crystal; symmetry; case; method; remark; result
Zn2AuCo; P4/mmm; -; DFT (PBEsol); -; computed E_g 0.0 eV
WMnFe4; P63mc; -; rSCAN; doubtful: it includes the strain energy of another functional's geometry; ΔE_f 0.2 eV per atom
Al3In5N8; Cmm2; -; PET-MAD-S 1.6 (machine-learned potential); -; ΔE_f -0.6 eV per atom
PrAs; Fm-3m; -; DFT (PBEsol); -; "electronic density of states near the Fermi level (within about 0.2 eV) 3.694 states/eV per atom; average electron speed at the Fermi level 0.377 10⁵ m/s; spin polarization near E_F 97.26 %; largest local magnetic moment (spin contribution) 1.845 μB"
CoPt2NiSi4; Pm; -; r2SCAN meta-GGA; -; mean atomic volume 13 Å³/atom
MgPbS2; R3m; -; rev-vdW-DF2; -; "lattice constant a 4.088 angstrom; lattice parameter c 23.34 angstrom; calculated density 4.360 g/cm3; mean nearest-neighbour distance 2.549 angstrom"
W4S7Se; Pm; +1% uniaxial strain along [010]; rev-vdW-DF2; -; computed E_g 0.8 eV
Ni6InSn; P4/mmm; -; LDA (VWN); doubtful; electronic density of states near the Fermi level (within about 0.2 eV) 1.000 states/eV per atom